First-principles data

ZrAu2Ga in #225; PBEsol+SOC (remark: doubtful); density of states within about 0.2 eV of the Fermi level 0.376 states/eV per atom; mean Fermi velocity 6.879 10⁵ m/s
Sr4AuZn3 in #25; r2SCAN+SOC; density of states within about 0.4 eV of the Fermi level 0.749 states/eV per atom
Nb3W4Mo (110) in #99, slab thickness = 11.2 Å; hybrid DFT (HSE06); density of states within about 0.2 eV of the Fermi level 0.575 states/eV per atom
Ti2CF2 in #164, atomically thin sheet, number of layers: 1; DFT (r2SCAN); work function 4.62 eV